Computed values

## VNiSi in Pnma, orthorhombic, (100) surface plane, 14.8 Å thick film
HSE06 results
WF: 4.80 eV

## MnFe3Co in I4mm, neutral Fe vacancy (next to 4 Fe and 4 Mn), 25-atom cell
PBEsol results
average nearest-neighbor outward relaxation at the defect site: -0.092 angstrom
maximum host-atom displacement: 0.103 angstrom